low-density amorphous structure of InGaZnO4 at 5.53 grams per cubic centimetre, In atom (bonded to 5 O and 1 H; to 6 O without the defect; 2.15 Å from the defect) at an O vacancy holding one H (charge +1; as H on metal; the missing O was bonded to 1 In and 2 Ga; nearest metals Ga at 1.7 Å, In at 2.2 Å, Ga at 2.5 Å, Zn at 3.0 Å and Ga at 3.5 Å) by r2SCAN (remark: such values missed their lab check, which had only other elements; a learned potential made the glass) -> ¹¹⁵In C_Q 220 MHz, ηQ 0.37